gas-phase dissociative electron attachment e⁻ + Hf(CH2SiMe3)Cl3 → Hf(CH2SiMe3)Cl2⁻ + Cl / r2SCAN-D4//ωB97X-D3(BJ) (remark: not checked against measurements) / thermochemical threshold E_th(0 K) 4.48 eV
SiH2Cl2 on the bare (001) surface of TiSi2 in the C54 structure, adsorbed without dissociation, 0.64/nm² / r2SCAN+rVV10 (remark: the thin slab distorts; the surface is metastable, as it has a lower form; at best metastable, as a reacted form is lower in r2SCAN+rVV10) / minimum Si_ads–Si_surf bond length 2.58 Å / minimum Si-Ti distance between adsorbate Si and surface Ti 2.57 Å / minimum H-Ti distance between adsorbate H and surface Ti 1.85 Å / largest adsorption-induced change in Si-H bond length 0.223 Å / largest adsorption-induced change in Si-Cl bond length 0.073 Å
amorphous SiO2 with 4.1 OH per 100 Å² of surface, reaction O-[C4H12NSi]* + MoCp2H2 → O-MoH(C5H5)2* + [C4H12NSi]H (MoCp2H2 = bis(cyclopentadienyl)dihydridomolybdenum) at a full inhibitor layer of bis(dimethylamino)dimethylsilane (bound by SiMe2(NMe2)2 + H* → SiC4H12N* + C2H7N; 2.1 per nm²), less one molecule per cell,, surface cell area 1.45 nm² / HSE06-D3(BJ)//r2SCAN+rVV10 (remark: not checked against measurements; one patch of a glass that a learned potential made; the reference layer relaxed to a lower form; the slab has a lower form) / reaction energy to the adsorbed products, relative to the separated reactants 0.75 eV / reaction energy to the fully separated products, referenced to the separated reactants 1.44 eV
CoAl (Pm-3m), free-standing 1.74 nm diameter [100] nanowire, 60 atoms per repeat, as Al30Co30 / RPBE on rescaled PBEsol geometries (remark: not checked against measurements) / E − E_bulk per atom at 0 K 0.372 eV per atom / surface excess energy based on nominal area at 0 K 2.23 J/m2
Cl atom elimination from AlCl(NH2)2 upon gas-phase electron capture to leave the Al(NH2)2⁻ anion / ωB97M-V//ωB97X-D3(BJ) (remark: not checked against measurements) / thermochemical threshold E_th(0 K) 4.24 eV
amorphous InGaZnO4, O atom (bonded to 1 In, 1 Ga and 2 Zn; 3.60 Å from the defect) at an O vacancy (charge +2; the missing O was bonded to 1 Ga and 3 Zn; nearest metals Zn at 2.1 Å, Zn at 2.1 Å, Ga at 2.1 Å, Zn at 2.3 Å and Ga at 3.1 Å) / r2SCAN (remark: not checked against measurements; a learned potential made the glass; without the cell's charged background, about 0.2 eV higher per unit of positive charge; with the core hole its sign may differ) / initial-state ΔBE(O 1s) vs. the O mean in the defect-free film 0.12 eV / initial-state chemical shift of the O 1s XPS binding energy from the same atom's defect-free value -0.14 eV
bare (111) face of copper, reaction HfCp2Cl2 → Hf(C5H5)2Cl* + Cl* (HfCp2Cl2 = dichlorobis(cyclopentadienyl)hafnium) at a full inhibitor layer of acetylacetone (enol) (bound by Hacac → C5H7O2* + ½ H2; 2.7 per nm²), less one molecule per cell,, surface cell area 1.48 nm² / rev-vdW-DF2//r2SCAN+rVV10 (remark: not checked against measurements; a lower path may exist; the inhibitors move aside, over an unknown barrier) / apparent activation energy relative to the separated reactants -0.07 eV / ΔE‡ (from the adsorbed state) 0.77 eV / E_TS(inhibited) − E_TS(uninhibited), each at its best site 0.15 eV
isolated system of one neutral magnesium atom and one neutral technetium atom, lowest potential curve found, separated-atom asymptote set to zero / scalar-relativistic PBE0 (remark: not checked against measurements) / interatomic potential energy U(r) at r = 0.2 Å 9573.6 eV / interatomic potential energy U(r) at r = 0.25 Å 5882.8 eV / interatomic potential energy U(r) at r = 0.3 Å 3833.0 eV / interatomic potential energy U(r) at r = 0.35 Å 2637.2 eV / interatomic potential energy U(r) at r = 0.4 Å 1895.2 eV / interatomic potential energy U(r) at r = 0.45 Å 1389.0 eV